Simulation summary

When AgCu2Zn (P4/mmm) is calculated with HSE03, the volume per atom is 14 Å^3/atom.
When MnHfF6 (R-3) is calculated with PET-OMat-S (machine-learned potential), the volume per atom is 18 Å^3/atom.